First-principles data

Calculations on CaNi₂P₂ (space group I4/mmm, no. 139) with DFT (r2SCAN) yield a resistivity times mean free path, ρλ (along c) of 10.13 10⁻¹⁶ Ω m².